Calculated properties

compound, space group, theory, remark, ΔH_f [eV atom⁻¹]
GeSnSSe, P4/mmm, MS2, doubtful: it includes the strain energy of another functional's geometry, -0.2
NaInZr2O6, P4/mmm, GGA-PBEsol, -, -2.4